First-principles data

Calculations on a PbSr(0 0 1) slab in Cmcm (a half layer of PbSr termination above PbSr) with DFT (r2SCAN) yield a change in distance of the outermost Pb atoms from the slab midplane on relaxation of 0.04 Å and a change in distance of the outermost Sr atoms from the slab midplane on relaxation of -0.10 Å.
Calculations on a CuO7Rb4Si2(1 -2 1) slab in P-1 (O (out of SiO) termination above Si (out of SiO) and RbO) with DFT (r2SCAN) yield a change in distance of the outermost O atoms from the slab midplane on relaxation of -0.30 Å.
With DFT (r2SCAN), we obtain for the (201) surface of Ca2HfS4 in Cmmm (ending in S over Ca2HfS2) a change in distance of the outermost S atoms from the slab midplane on relaxation of -0.07 Å.
Calculations on a FHHgO(0 0 1) slab in P212121 (Hg termination above OHF) with DFT (r2SCAN) yield a change in distance of the outermost Hg atoms from the slab midplane on relaxation of -0.01 Å.
With DFT (r2SCAN), we obtain for the (001) surface of HfGe2 in Cmcm (ending in HfGe2 over HfGe2) a change in distance of the outermost Hf atoms from the slab midplane on relaxation of -0.17 Å and a change in distance of the outermost Ge atoms from the slab midplane on relaxation of 0.08 Å.
With r2SCAN+U, we obtain for the (103) surface of Ca3Mn2O6 in I4/mmm (ending in Ca over 2 O) a change in distance of the outermost Ca atoms from the slab midplane on relaxation of -0.42 Å.
With DFT (r2SCAN), we obtain for a clinoenstatite-type GeMgO3(0 0 1) slab (O termination above 2 O) a change in distance of the outermost O atoms from the slab midplane on relaxation of -0.20 Å.
Calculations on an AsCuLi2(10-10) slab in P63/mmc (a half layer of Cu termination above Li2As) with DFT (r2SCAN) yield a change in distance of the outermost Cu atoms from the slab midplane on relaxation of -0.37 Å.
With DFT (r2SCAN), we obtain for the (001) surface of Nb5Cu4Si4 in I4/m (ending in Nb5Cu4Si4 over Nb5Cu4Si4) a change in distance of the outermost Si atoms from the slab midplane on relaxation of 0.12 Å, a change in distance of the outermost Cu atoms from the slab midplane on relaxation of -0.01 Å and a change in distance of the outermost Nb atoms from the slab midplane on relaxation of -0.19 Å.
With DFT (r2SCAN), we obtain for the (001) surface of NaPb2IO6 in P21/c (ending in Pb over O) a change in distance of the outermost Pb atoms from the slab midplane on relaxation of -0.26 Å.
With DFT (r2SCAN), we obtain for an Au2Si2Th(0 0 1) slab in I4/mmm (a half layer of Au termination above Si) a change in distance of the outermost Au atoms from the slab midplane on relaxation of -0.51 Å.
With r2SCAN+rVV10, we obtain for the (110) surface of Cs3InP2 in P-1 (ending in Cs over Cs and 2 Cs) a change in distance of the outermost Cs atoms from the slab midplane on relaxation of -0.14 Å.